Calculated properties

* orthorhombic RuSi2 in Cmce: r2SCAN's bands fitted to HSE06's (with spin-orbit coupling) E_CBM − E_VBM of the bands used (HSE06+SOC) 1.13 eV
* Mg7SiN6 in Ibam, (121) surface: r2SCAN surface energy σ 1.64 J/m^2